rVV10 predicts that xenon (No. 229) (at 1.5 GPa) has a median energy of the optical transitions of 9.396 eV.
r2SCAN+SOC gives Ca2RuPtO6 (C2/m) a density of states within about 0.2 eV of the Fermi level of 0.090 states/eV per atom, a largest spin moment on one atom of 1.497 μB and a largest orbital moment on one atom, in size of 0.076 μB.
PBEsol+DMFT predicts that Cr$_2$Ru$_3$Sn (No. 123) has a largest lasting moment of a d shell in the paramagnet of 1.125 μB, a largest instantaneous moment of a d shell of 2.304 μB and a mass enhancement of the quasiparticles of 1.770.
r2SCAN gives TiMoTaC$_3$ (No. 156) (at 16 GPa) a density of states within about 0.2 eV of the Fermi level of 0.362 states/eV per atom.
r2SCAN gives Pt$_6$Ag$_2$Zn (No. 69) a volume of 15.4 Å³/atom.
r2SCAN0 predicts that GeBrF$_3$ (No. 36) (at 3 GPa) has a calculated smallest direct gap of 6.236 eV.
r2SCAN+D3(BJ) gives antimony(V) chloride (No. 14) (at 4 GPa) a lowest optical phonon at the zone centre (negative if imaginary) of 40.78 cm⁻¹.
HSE06 predicts that BaAg$_2$ (No. 65) has a calculated band gap of 0.00 eV.